Simulation summary

Formula  Space group  System  Functional  Remark  Result  experiment
YAl₃N₄  Cmmm, no. 65  -  TPSS  doubtful: it includes the strain energy of another functional's geometry  ΔH_f -1.23 eV/atom  -
(100) orthorhombic MgSiN₂ surface  -  7.9 Å film  DFT-PBEsol  -  electron affinity χ 2.65 eV  -
(110) ordered Hf₀.₄Zr₀.₂Ti₀.₄N surface  I4/mmm, no. 139  4.4 Å film  PW91  -  density of states N(E) averaged over approximately E_F ± 0.2 eV 0.485 states/eV per atom  -
(112̄0) CaGa₂As₂ surface  R3̄m, no. 166  8.1 Å film  PW91  -  computed band gap E_g 0.25 eV  -
YCI  -  neutral I vacancy defect (v_I) in a sheet, 24-atom cell, from the pure elements  DFT-r2SCAN  -  E_f 2.96 eV  -
SnBiSbTe₄  R3m, no. 160  2D form, 1 layer  rev-vdW-DF2  -  electron affinity χ 4.51 eV  -
NbSe₂  P6₃/mmc, no. 194  2D form, 3 layers  rev-vdW-DF2  -  density of states N(E) averaged over approximately E_F ± 0.2 eV 0.632 states/eV per atom  -
MgGeO₃  C2/m, no. 12  substitutional In impurity at the Ge site (In_Ge), 16.7% In  DFT-PBEsol  -  a 12.64 Å; lattice parameter b 3.090 Å; unit cell dimension c 5.867 Å; average distance from the dopant site to its 4 nearest neighbors 2.032 Å; relative change in volume per atom 3.086 %  -
SnGe₁₀Si  Pm, no. 6  neutral Ge vacancy defect (v_Ge) (site 7 of 10), 24-atom cell  GFN1-xTB (tight binding)  -  density of states N(E) averaged over approximately E_F ± 0.4 eV 0.301 states/eV per atom  -
Bi₃Te₂Se  P3m1, no. 156  neutral Bi vacancy defect (v_Bi) (site 2 of 6), 36-atom cell  PBE+D3(BJ)  -  mean outward relaxation of the nearest neighbours around the defect -0.103 Å; maximum host-atom displacement Δr_max 0.272 Å  -
low cristobalite (SiO₂)  -  (001) face, 10.6 Å film  HSE06@PBE  -  E_vac − E_VBM 9.55 eV  SiO2 (amorphous): ionisation energy 9.4 eV
Ca₂AgGe  Amm2, no. 38  -  PET-OMAD-S (machine-learned potential)  -  cell volume per atom 24.9 Å³/atom  -
SnO2  P3121  (10-10) surface, 10.6 Å film  PBE0@PBE  -  computed direct band gap 3.573 eV  bulk SnO2 (rutile, P42/mnm): band gap 3.5 eV
TiMoC  P3m1, no. 156  neutral Mo vacancy defect (v_Mo), 27-atom cell, from the pure elements  PET-OMAD-S (machine-learned potential)  -  E_f 4.30 eV  -
W3GeSi5  Imm2  As substituting for Si (next to 5 Si and 5 W), 1 in 15  DFT-PBE  -  a 3.258 Å; lattice parameter b 9.775 Å; unit cell dimension c 7.973 Å; average distance from the dopant site to its 10 nearest neighbors 2.679 Å; relative change in volume per atom 0.993 %  -
Sb₂Te₃  Pnma, no. 62  neutral Sb interstitial (Sbᵢ), 40-atom cell  PBE+D3(BJ)  -  maximum host-atom displacement Δr_max 0.603 Å  -